First-principles data

r²SCAN predicts that Ti2Ni2InBi (No. 122) has a largest longitudinal piezoelectric stress constant of 1.01 C/m², a piezoelectric coefficient d33 maximized over crystal orientation of 8.5 pC/N, a highest piezoelectric d constant for shear deformation of 14.8 pC/N, a hydrostatic piezoelectric strain coefficient (magnitude) of 0.0 pC/N, a longitudinal piezoelectric g constant maximised over direction of 29.3 mV m/N and a maximum k_t² of 1.8 %.
r2SCAN+rVV10 and r2SCAN predicts that CdGaSbS (R3m) has a largest longitudinal piezoelectric stress constant of 0.23 C/m², a piezoelectric coefficient d33 maximized over crystal orientation of 2.0 pC/N, a highest piezoelectric d constant for shear deformation of 1.7 pC/N, a hydrostatic piezoelectric strain coefficient (magnitude) of 2.2 pC/N, a longitudinal piezoelectric g constant maximised over direction of 19.2 mV m/N and a maximum k_t² of 0.5 %.
r²SCAN predicts that TlZnAsO4 (P21) has a largest longitudinal piezoelectric stress constant of 0.41 C/m², a piezoelectric coefficient d33 maximized over crystal orientation of 6.1 pC/N, a highest piezoelectric d constant for shear deformation of 16.6 pC/N, a hydrostatic piezoelectric strain coefficient (magnitude) of 1.9 pC/N, a longitudinal piezoelectric g constant maximised over direction of 49.7 mV m/N and a maximum k_t² of 1.4 %.
r²SCAN gives B4CO4 (I-4) a largest longitudinal piezoelectric stress constant of 0.82 C/m², a piezoelectric coefficient d33 maximized over crystal orientation of 1.4 pC/N, a highest piezoelectric d constant for shear deformation of 2.5 pC/N, a hydrostatic piezoelectric strain coefficient (magnitude) of 0.0 pC/N, a longitudinal piezoelectric g constant maximised over direction of 21.2 mV m/N and a maximum k_t² of 1.5 %.